Calculated properties

B2 PdLi, (001)-plane biaxial strain: -1% by PET-OMAD-S (machine-learned potential) → frequency of the lowest Γ-point optical mode (negative values denote imaginary frequencies) 389.0 cm-1
PbSi3Ge4 in Cm by PBE+rVV10L → calculated energy gap 0.00 eV